Computed values

Formula	Space group	Case	Theory	Remark	Result
reactant complex of the gas-phase protolysis Ru(EtCp)(dmpd) + HCl → Ru(EtCp)Cl + Hdmpd	-	singlet; Hdmpd: 2,4-dimethyl-1,3-pentadiene, dmpd: 2,4-dimethylpentadienyl	ωB97X-D3(BJ)	-	distance between the Ru and C atoms whose bond is broken in the reaction 2.14 Å; Ru-C MBO (bond broken on reaction) 2.94; distance between the H and Cl atoms whose bond is broken in the reaction 1.31 Å; H-Cl MBO (bond broken on reaction) 0.86; distance between the Ru and Cl atoms that become bonded in the reaction 3.80 Å; Mayer bond order of the Ru–Cl bond formed in the reaction 0.05
amorphous In-Ga-Zn oxide (In:Ga:Zn = 2:1:1)	-	O atom (neighbours Zn at 1.99 Å (which has 4 O), Zn at 2.02 Å (5 O), Zn at 2.06 Å (4 O), In at 2.22 Å (6 O)), defect-free, quenched sample 6	HSE06 ΔSCF on r2SCAN geometries	not checked against measurements; a learned potential made the glass	O 1s core-level binding energy shift relative to the O average in the defect-free film -0.05 eV
gas-phase reaction TaBr5 + H2 → TaHBr4 + HBr	-	-	r2SCAN-D4//PBE0-D3(BJ)	not checked against measurements; the saddle lies below the separated products	apparent enthalpy barrier of the single step at 298 K, relative to infinitely separated reactants 102.3 kJ mol⁻¹
gaseous BMe2(NHEt)	-	-	PBE0-D3(BJ)	-	μ 1.33 D; orbital energy of the HOMO -7.32 eV; calculated ΔE_HOMO-LUMO 7.10 eV; zero-point vibrational energy 424.5 kJ mol⁻¹; standard molar entropy at 298 K 381 J/(mol K); harmonic wavenumber of the strongest infrared band 1550 1/cm
4H-CSi	#186	C-site Te (Te_C), on the 2a site with 4 Si neighbours at a mean 1.89 Å, with the pure elements as reservoirs	rev-vdW-DF2 with HSE06 band edges	a lower state may be missing; not converged with the cell's size; not checked against measurements	ΔH_f (E_F = E_VBM + E_g/2) 6.89 eV; stable charge state q at midgap E_F 2 e
H-transfer step from adsorbed (CH₃)₃CNH₂ to the Mo(111) surface, (CH₃)₃CNH₂* → (CH₃)₃CNH* + H*	-	-	rev-vdW-DF2	this method missed its lab check	forward activation barrier from the adsorbed reactant 0.72 eV; transition-state energy referenced to the vapor-phase reactant -0.66 eV
InSb	F-43m	Zr on In's site at the intrinsic stacking fault on (111), charge +1, relative to its site in the bulk on the polar fault's lower-energy side	r2SCAN (VASP)	not checked against measurements; uncertain by about 0.005 eV from the potential step across the fault	E_seg (hexagonal stacking, 0.5 Å from the fault midplane toward the cation face) -0.113 eV; relative energy of the site in a hexagonally stacked layer 3.3 Å from the fault centre towards the anion-terminated face -0.075 eV; E_seg (cubic stacking, 4.3 Å from the fault midplane toward the cation face) -0.037 eV; site energy at 7.1 Å from the fault center toward the anion face (cubic stacking) 0.014 eV
amorphous HfO₂ surface bearing 6.7 OH groups per nm²	-	reaction C6H13S* → C6H12 + S* + H* at a full inhibitor layer of hexanethiol (bound by HexSH + OH* → C6H13S* + H2O; 4.2 per nm²), 1.19 nm² cell	transition-state theory on r2SCAN+rVV10	this method missed its lab check on layers' densities and losses; one patch of a glass that a learned potential made; the loss may only thin the layer; with estimated vibrations	log10(net TOF / s⁻¹) at 150 °C, without competing reactions -11.2; log10(net TOF / s⁻¹) at 250 °C, without competing reactions -6.6; log10(net TOF / s⁻¹) at 350 °C, without competing reactions -3.5; log10(net TOF / s⁻¹) at 450 °C, without competing reactions -1.2